Simulation summary

Task: estimate the rev-vdW-DF2 result for the reaction Co(acac)3* → Co(acac)2* + acac* on Co/Si-terminated CoSi(100) precovered with 2.6 CH3 per nm² (1.56 nm² cell, acac: acetylacetonate) (remark: this method missed its lab check on clean surfaces' barriers; the surface itself rearranges; DFT didn't follow the whole path; an earlier saddle may be higher).
Answer: barrier height from the adsorbed reactant to the transition state 1.11 eV

Task: estimate the HISS result for near-interface V_O, a-Al₂O₃ on bixbyite In₂O₃(001) (3.0 Å into the amorphous Al2O3 from interface 1, at a site bonded to 3 Al, Fermi level at the VBM of bixbyite In2O3, against O2 molecules) (remark: one site in one model; not checked against measurements).
Answer: defect formation energy in charge state +1 3.37 eV and defect formation energy in charge state 0 6.80 eV

Q: What does RPBE give for an In dangling bond with two As and one O back bonds near the interface between Al₂O₃ and In-terminated InAs(001) (0.7 Å into the InAs from interface 2, the lower cation-terminated (001) face of InAs against Al2O3, total charge 0, reaction: In• + H2O → In-OH + H) (remark: one path at one site in one model; the released atom ends up bonded, not free; the products have a lower arrangement; not checked against measurements)?
A: The backward barrier is 0.06 eV.

Q: What does DD-PBE0 on HSE06 geometries give for a pair made of substitutional Sn on the Ga site and substitutional Cd on the Ga site in wurtzite gallium(III) nitride [P6₃mc] (charge +1, spin 1/2, about Cs symmetry, nucleus: Ga with 4 N at 1.93 to 1.95 Å, 1.95 Å from the atom with the most spin, mean of 2 alike)?
A: The ⁶⁹Ga quadrupole coupling constant is 14.1 MHz and the local spin population from Voronoi analysis is -0.005 electrons.

Q: What does r2SCAN+rVV10 give for the band of the rock of CH3 bonded to N (mixed with the antisymmetric N-C stretch of CH3 bonded to N; the 3rd highest in wavenumber of 3 such; 6 modes per cell) at the reacting site after the step Ge-H* + Hf(NMe2)4 → Ge-Hf(NMe2)3* + HNMe2 on Ge(111) slab with a single H atom adsorbed on every top-layer atom (simulation cell of 1.2 nm²) (remark: the product may have lower forms)?
A: The ν̃_harm of the band's lowest-wavenumber component is 1077 1/cm and the harmonic vibrational frequency of the band's highest mode is 1095 1/cm.

Q: What does optB88-vdW on rev-vdW-DF2 geometries give for an ordered monolayer of C6H6O (R-OH → RO* + H*, R = phenyl, H* on a surface anion) on bare α-Al2O3(1-102) (4.11 molecules per nm², 2 per cell) (remark: this kind of calculation missed its lab check; such changes were mostly too negative)?
A: The WF shift vs. uncoated substrate (flat-band vacuum-level step) is -0.21 eV.

Q: What does HSE06-D3(BJ)//r2SCAN+rVV10 with a ωB97M-V cluster correction give for the etch step (*Si)2SiBr2 → the surface without it + SiBr2(g) (SiBr2 leaving; once the site has reacted with 1 HBr) on H-terminated Si(100)-(2×1) (one H per dimer atom) (in-plane cell area of 1.18 nm²) (remark: r2SCAN+rVV10 missed its lab check on desorption)?
A: The reaction energy for infinitely separated products is 3.57 eV.

Task: estimate the r2SCAN+rVV10 result for the band of the O-H stretch of hydrogen-bonded OH bonded to Si (one mode per cell) at the reacting site after the step O-Ru(C5H5)* + H2O + H2O → O-Ru(OH)* + CpH + H2O (earlier: RuCp2 binds at O-H and loses Cp as CpH) on α-cristobalite SiO2(101) with 4.9 single silanols per nm² (1.6 nm² cell) (remark: the product may have lower forms).
Answer: d_avg of the bonds involved in the stretching mode 0.986 Å, Cartesian harmonic force constant k coupling the two atoms along their bond 38.5 eV/Å² and d_HB(H···O) 1.74 Å